Simulation summary

Task: estimate the r2SCAN+D3(BJ) result for rhombohedral TeSe2 in #166 (+1.5% [1-100] uniaxial strain).
Answer: theoretical energy band gap 0.15 eV